UPS (P4/nmm), (100) surface, 5.6 Å film by PET-OMat-S (machine-learned potential) => E_surf 1.23 J/m2
W4Ta7Mo5 intermetallic (P-43m) by MS-PBEl => density of states N(E) averaged over approximately E_F ± 0.4 eV 0.615 states/eV per atom, alloy formation enthalpy from the Fm-3m parent compounds WMo3 and WTa3 -120.6 meV/atom
CsAgBr2Cl (I4/mmm), neutral Br-on-Ag antisite (4-fold site), 30-atom cell by DFT-PBEsol (remark: doubtful: the moment doesn't fit the electron count, so bands are partly filled on this k-mesh) => calculated width of the largest electronic gap close to E_F 1.503 eV, calculated gap between the highest occupied and lowest unoccupied levels 0.000 eV
MgOsO4 (magnesium osmium oxide), thin (010)-oriented layer, film thickness ca. 13 Å, Miller indices {110} in the underlying tetragonal lattice, S substitution at the outermost O positions by DFT (r2SCAN) => electron work function 5.64 eV
ordered RbInSe1.5S0.5 (Pm) by DFT (r2SCAN) => alloy formation enthalpy from the R-3m parent compounds RbInS2 and RbInSe2 6.786 meV/atom
SrCaNI (R3m) by DFT (r2SCAN) => lattice parameter a 3.907 Å, c-axis length 22.55 Å
Ta3V2Ni intermetallic (Cmmm) by hybrid DFT (HSE06) => calculated E_g 0.00 eV
yttrium orthoniobate (I4_1/amd) by DFT-PBEsol => mass density 4.737 g/cc, mean NN distance 1.912 Å, lattice parameter a 7.221 Å, c-axis length 6.609 Å, average nearest-neighbor distance around Y (CN = 8) 2.390 Å; vs expt.: YNbO4 (C2/c): density 5.52 g/cm³